Simulation summary

1. N,N'-diisopropylformamidine adsorbed on hydroxylated α-Al2O3(0001), with 15.3 bridging OH per nm², associative (non-dissociative) adsorption at 0.73 nm⁻²: rev-vdW-DF2//r2SCAN+rVV10 (remark: not checked against measurements) adsorbate binding energy E_b (more negative = stronger binding) -0.96 eV
2. non-crystalline SiO₂ with 4.1 surface OH groups per square nanometer, bis(cyclopentadienyl)cobalt adsorbed on a full inhibitor layer of acetic acid (bound by AcOH + OH* → C2H3O2* + H2O; 3.4 per nm²), cell footprint 1.45 nm², gas pressure set to 10 Pa: transition-state theory on rev-vdW-DF2//r2SCAN+rVV10 (remark: not checked against measurements; one patch of a glass that a learned potential made; the slab has a lower form; with estimated vibrations) common logarithm of the fraction of sites occupied by the intact molecule at equilibrium at 250 °C, disregarding reactions -7.8
3. zinc-blende AlAs (F-43m), N on As's site, neutral: PBEsol (partly with r2SCAN force constants) + T-matrix and Boltzmann transport (remark: the same calculation in r2SCAN missed its lab check) defect concentration n_d that lowers κ_L by 10% at 300 K 8.7e+18 per cm³, defect concentration n_d that lowers κ_L by 50% at 300 K 1.4e+20 per cm³
4. gaseous Ti(NMe2)(OH), name: (dimethylamido)(hydroxo)titanium: B2GP-PLYP-D3(BJ)//ωB97X-D3(BJ) (remark: the singlet is spin-contaminated, so the true gap is probably about twice this) ΔE_elec(singlet − triplet) 0.40 eV
5. NHNH on Ru(0001): r2SCAN+rVV10//rev-vdW-DF2 (remark: the same calculation in rev-vdW-DF2 missed its lab check) adsorption energy ΔE_ads (exothermic negative) -2.87 eV, E_f (vs. NH₃(g), H₂(g)) 0.71 eV
6. wet-etch step in which aqueous HF and H₃O⁺ together break the Ge-O bond of the SiGe oxide model Ge(OH)₃-OSiH₃, 3 extra explicit H2O, [preassociated etchant] = 1 M, associative mechanism: ωB97M-V/SMD//B3LYP-D4 (remark: this method missed its lab check) Gibbs free energy of the reactant complex relative to the separated reactants at 25 °C 28.5 kJ/mol, ΔG at 25 °C from the separated reactants to the first transition state (Ge–F bond formation with hydrogen transfer) 38.5 kJ/mol, Gibbs energy change from the separated reactants to the first intermediate (adduct) at 25 °C 29.4 kJ/mol, second-intermediate free energy referenced to the free reactants (adduct, 25 °C) 18.9 kJ/mol, G(TS3, Ge-O breaking) − ΣG(isolated reactants) at 25 °C 24.9 kJ/mol, product-complex free energy at 25 °C, referenced to the free reactants 23.9 kJ/mol
7. Ti in place of Al at the Σ = 5 (310) symmetric tilt grain boundary (tilt axis [001]) in θ-CuAl₂, one solute per 0.91 nm² of boundary area: GGA-PBEsol (remark: not checked against measurements) segregation energy at the most stable site, relative to a substitutional site in bulk CuAl₂ (negative = favorable segregation) -0.44 eV
8. the reaction CH2OH* → CHOH* + H* on Al/Sc-terminated Al3Sc(111): harmonic transition-state theory on RPBE//rev-vdW-DF2 log10(k_f/s⁻¹) at 200 °C 0.8, log10(k_f/s⁻¹) at 300 °C 2.9, log10(k_f/s⁻¹) at 400 °C 4.4, log10 of the reverse rate constant in s⁻¹ at 300 °C, per site at unit coverages 2.4
9. a shorted capacitor of tetragonal (P4mm) BaTiO3 (001) between Pt(001) electrodes, 17 cation planes thick, ending in TiO2, at -3% biaxial strain, fcc Pt strained to fit the film, abrupt single-domain model, planes counted from the interface that the polarization points away from: r2SCAN+rVV10 (remark: not checked against measurements) mean QTAIM charge of the cations in cation plane 7 2.27 e, mean QTAIM charge of the cations in cation plane 8 1.56 e, mean QTAIM charge of the cations in cation plane 9 2.27 e, mean QTAIM charge of the cations in cation plane 10 1.56 e, mean QTAIM charge of the cations in cation plane 11 2.27 e, mean QTAIM charge of the cations in cation plane 12 1.56 e
10. indium-doped ZrO₂ in the polar Pca2_1 phase, In on 12.5% of cation sites with compensating V_O on 3.12% of O sites, stress-free, single Zr₂₈In₄O₆₂ special quasirandom structure, collective polarization reversal through the nonpolar tetragonal intermediate: GGA-PBEsol (remark: the same calculation in r2SCAN+rVV10 missed its lab check; real films switch at far lower fields) theoretical intrinsic coercivity from the steepest slope of the polarization-reversal path, forward 9.6 MV/cm, backward intrinsic coercive field (maximum-slope estimate from the switching path) 5.7 MV/cm
11. CH₃CH(CH₃)NCCH₂_ads → CH₃C(CH₃)NCCH₂_ads + H_ads on silicon-terminated CoSi₂(111): harmonic transition-state theory on RPBE//rev-vdW-DF2 log10(k_f/s⁻¹) at 200 °C -0.2, log10(k_f/s⁻¹) at 300 °C 2.0, log10(k_f/s⁻¹) at 400 °C 3.7, log10 of the reverse rate constant in s⁻¹ at 300 °C, per site at unit coverages 6.1, log₁₀ of the surface reaction probability per collision from the gas phase at 300 °C -7.6
12. one Ga atom on free-standing monolayer 1H-MoS2 with two neighbouring empty S columns: rev-vdW-DF2 on r2SCAN+rVV10 geometries (remark: the same calculation in r2SCAN+rVV10 missed its lab check) binding energy at the global-minimum site with respect to the free atom, positive if bound 2.65 eV, transition-state energy relative to the isolated atom, for passage through the sheet -1.09 eV, ΔE_min (ref. adatom on pristine sheet) -1.34 eV, saddle-point energy for permeation through the sheet, relative to an adatom on the pristine sheet 0.22 eV